| compound | symmetry | case | functional | remark | result |
|---|---|---|---|---|---|
| GeAsSe | Pnna | +1.5% biaxial strain in the (001) plane | rev-vdW-DF2 | - | energy relative to the unstrained cell 2.680 meV/atom; mean in-plane stress, positive in tension 1.139 GPa |
| Hf2S | P63/mmc | -2.4% uniaxial strain along [1-100], other dimensions held | MACE-MPA-0 (machine-learned potential) | - | energy relative to the unstrained cell 8.897 meV/atom; uniaxial stress, positive in tension -5.984 GPa |
| KAlSiO4 | I-4 | -1.5% biaxial strain in the (001) plane, other dimensions held | PET-MAD-S 1.6 (machine-learned potential) | - | energy relative to the unstrained cell 3.269 meV/atom; mean in-plane stress, positive in tension -2.349 GPa |
| Pd3Zn2In | No. 123 | -3.6% uniaxial strain along [100] | PET-MAD-S 1.6 (machine-learned potential) | - | energy relative to the unstrained cell 3.598 meV/atom; uniaxial stress, positive in tension -2.425 GPa |
| V2Pd3 | No. 139 | +3% uniaxial strain along [110] | MEAM (force field) | - | energy relative to the unstrained cell 4.169 meV/atom; uniaxial stress, positive in tension 3.080 GPa |
| scheelite-type NaO4I | I41/a | +1% biaxial strain in the (001) plane | DFT-PBEsol | - | energy relative to the unstrained cell 0.286 meV/atom; mean in-plane stress, positive in tension 0.573 GPa |
| calcium ferrite-type CaAl2O4 | No. 62 | -3% biaxial strain in the (001) plane | DFT-r2SCAN | doubtful | energy relative to the unstrained cell 24.27 meV/atom |
| Hf2CrMn3 | No. 166 | +1.2% biaxial strain in the (10-10) plane | PET-OMat-S (machine-learned potential) | - | energy relative to the unstrained cell 3.125 meV/atom; mean in-plane stress, positive in tension 2.889 GPa |
| Sc8Cd3Ag | No. 12 | +3.38% shear strain between [010] and [100] | PET-OMAD-S (machine-learned potential) | - | energy relative to the unstrained cell 2.275 meV/atom; shear stress 0.989 GPa |
| ScGa2AlN4 | No. 6 | +2.25% shear strain between [100] and [010] | DFT-r2SCAN | - | energy relative to the unstrained cell 1.546 meV/atom; shear stress 1.825 GPa |
| FeGa4Al | No. 140 | +1% uniaxial strain along [110] | MACE-MPA-0 (machine-learned potential) | - | energy relative to the unstrained cell 0.538 meV/atom; uniaxial stress, positive in tension 1.113 GPa |
| Heusler Co2MnGa | Fm-3m | +3.6% biaxial strain in the (001) plane, other dimensions held | PET-OMat-S (machine-learned potential) | - | energy relative to the unstrained cell 33.70 meV/atom; mean in-plane stress, positive in tension 11.66 GPa |
| Ga4TeSeS2 | - | atomically thin sheet, +1.5% uniaxial strain along a shortest lattice vector, other dimensions held | CHGNet 0.3.0 (machine-learned potential) | - | energy relative to the unstrained cell 0.632 meV/atom; uniaxial stress, positive in tension 0.436 N/m |
| InGa4P3Sb2 | No. 44 | +1.6% uniaxial strain along [001], other dimensions held | SevenNet-0 (machine-learned potential) | - | energy relative to the unstrained cell 1.563 meV/atom; uniaxial stress, positive in tension 1.230 GPa |
| tetradymite-type Bi2Te2Se | No. 166 | +1.5% uniaxial strain along [1-100] | rVV10 | - | energy relative to the unstrained cell 1.169 meV/atom; uniaxial stress, positive in tension 0.730 GPa |
| Hg3Zn3Se4Te2 | Cm | -1.6% biaxial strain in the (100) plane | DFT-r2SCAN | - | energy relative to the unstrained cell 3.240 meV/atom; mean in-plane stress, positive in tension -1.136 GPa |
| Cd5S4Se | No. 87 | +2% uniaxial strain along [001] | MACE-MPA-0 (machine-learned potential) | - | energy relative to the unstrained cell 2.120 meV/atom; uniaxial stress, positive in tension 1.544 GPa |
| TiCl2 (titanium dichloride) | No. 42 | +1% biaxial strain in the (010) plane, other dimensions held | PET-OMat-S+D3(BJ) (machine-learned potential) | - | energy relative to the unstrained cell 1.970 meV/atom; mean in-plane stress, positive in tension 1.633 GPa |
| CaPdPO6 | No. 149 | -1.2% biaxial strain in the (0001) plane | r²SCAN+rVV10 | - | energy relative to the unstrained cell 4.019 meV/atom; mean in-plane stress, positive in tension -4.462 GPa |
| W3Au | No. 223 | +0.8% uniaxial strain along [111] | SevenNet-l3i5 (machine-learned potential) | - | energy relative to the unstrained cell 0.316 meV/atom; uniaxial stress, positive in tension 0.737 GPa |
| KSrCO3F | P-6m2 | -3% biaxial strain in the (0001) plane, other dimensions held | PET-OMAD-S (machine-learned potential) | - | energy relative to the unstrained cell 12.29 meV/atom; mean in-plane stress, positive in tension -4.510 GPa |
| Sr2IrInO6 | C2/m | +1.5% biaxial strain in the (001) plane | MACE-MPA-0 (machine-learned potential) | - | energy relative to the unstrained cell 3.460 meV/atom; mean in-plane stress, positive in tension 2.701 GPa |
| CoNi5 | C2/m | -2% biaxial strain in the (001) plane | PET-OMat-S (machine-learned potential) | - | energy relative to the unstrained cell 12.31 meV/atom; mean in-plane stress, positive in tension -9.557 GPa |
| TaNbN2 | No. 44 | -3% biaxial strain in the (001) plane, other dimensions held | DFT-PBEsol | - | energy relative to the unstrained cell 60.44 meV/atom; mean in-plane stress, positive in tension -32.07 GPa |